Simulation summary

orthorhombic VLi2OF4 (space group Cmcm, #63) by PBE+U → net magnetic moment μ 0.1 Bohr magnetons per atom
hexagonal Co2Rh3B2C2 (space group P63/mmc, #194) by PBE → net magnetic moment μ 0.0 Bohr magnetons per atom